Computed values

With r2SCAN meta-GGA, we obtain for a (331)-oriented surface of L21 Co2HfGa a surface formation energy of 2.4 J m-2. With HSE06+D3, we obtain for Ag2TeO3 in P21/c a calculated Eg^dir of 3.34 eV, a calculated band gap with SOC of 3.19 eV, a volumetric mass density of 7.42 g/cm³ and a decomposition energy (negative if stable) of 66 meV/atom. Calculations on D019 Mn3Ga with r2SCAN meta-GGA yield a minimum site-exchange energy of two unlike atoms of 0.54 eV. With r2SCAN meta-GGA, we obtain for a (001)-oriented surface of Nb5C2 in C2/c a surface formation energy of 2.5 J m-2. Calculations on W3NiB3 in Cmcm with r2SCAN meta-GGA yield a modulus of elasticity in shear of 215 GPa and a modulus of elasticity of 535 GPa. With r2SCAN meta-GGA, we obtain for Sr2AlCrAsO3 in P4/nmm a total magnetic moment per atom of 0.0 Bohr magnetons per atom. Calculations on Sc3AsS in Pnma with r2SCAN meta-GGA yield a volumetric mass density of 4.20 g/cm³, a decomposition energy (negative if stable) of 11 meV/atom, a cohesive energy (E_coh) of 5.08 eV per atom and a density of states at the Fermi level of 0.72 per eV per atom. With r2SCAN+rVV10, we obtain for Sc2SnTe4 in Pnma a volumetric mass density of 5.66 g/cm³, a decomposition energy (negative if stable) of 37 meV/atom and a cohesive energy (E_coh) of 4.20 eV per atom. With r2SCAN meta-GGA, we obtain for WMo2O6 in P42/mnm a heat of formation of -2.1 eV per atom. With r2SCAN meta-GGA, we obtain for a (120)-oriented surface of Zr6Sb2N in Amm2 a surface formation energy of 1.2 J m-2. Calculations on K7NaCa8Bi8Cl48 in P-3 with HSEsol yield a total magnetic moment per atom of 0.0 Bohr magnetons per atom. Calculations on BiCuPtS2 in Cmc21 with r2SCAN meta-GGA yield a volumetric mass density of 8.84 g/cm³, a decomposition energy (negative if stable) of 82 meV/atom, a cohesive energy (E_coh) of 3.89 eV per atom and a density of states at the Fermi level of 0.52 per eV per atom.